{"formula": "Sc3CoAg2", "sg": "Cmmm", "case": "-1.2% biaxial strain in the (001) plane", "xc": "r2SCAN", "unit-cell edge length a [Å]": 4.578, "cell parameter along the b axis [Å]": 13.69, "cell length c [Å]": 6.928, "ρ [g/cc]": 6.267, "mean NN distance [Å]": 2.767, "shortest center-to-vertex distance in the Sc coordination polyhedron [Å]": 2.671}
{"formula": "Ni5GaSe2", "sg": "I4/mmm", "case": "-3% biaxial strain in the (001) plane", "xc": "r2SCAN+rVV10", "unit-cell edge length a [Å]": 3.443, "cell length c [Å]": 18.86, "ρ [g/cc]": 7.743, "mean NN distance [Å]": 2.330, "shortest center-to-vertex distance in the Ga coordination polyhedron [Å]": 2.434, "d_max from Ga to its first coordination shell [Å]": 2.506}
{"formula": "tetragonal Ru6CoSi7", "sg": "P4/mmm", "xc": "PBEsol", "unit-cell edge length a [Å]": 2.901, "cell length c [Å]": 20.07, "ρ [g/cc]": 8.475, "mean NN distance [Å]": 2.495}
{"formula": "rutile SnO2", "sg": "P42/mnm", "case": "+1.6% uniaxial strain along [110]", "xc": "HSE06", "unit-cell edge length a [Å]": 4.798, "cell length c [Å]": 3.170, "ρ [g/cc]": 6.860, "mean NN distance [Å]": 2.059, "shortest center-to-vertex distance in the O coordination polyhedron [Å]": 2.053, "d_max from O to its first coordination shell [Å]": 2.092, "experimental value": "unstrained SnO2 (cassiterite, P42/mnm): a = 4.73, c = 3.18 Å, density 6.95 g/cm³ (single crystal)"}